DFT results

dimethylaluminium chloride adsorbed on adsorbate-free NiAl(110), coverage 1.08 per nm², intact / vdW-DF2 / shortest bond from adsorbate Al to surface Ni 2.63 Å